Simulation summary

Σ3 (111)[1-10] symmetric tilt grain boundary in bcc Mo, pulled along its normal at 0 K with the lateral lattice held, 30-site bicrystal 4.5 Å across at its narrowest with boundaries 14 Å apart by GGA-PBEsol (remark: not checked against measurements) -> change in the ideal tensile strength from the perfect crystal's (that being pulled the same way in its smallest cell) -13.9 %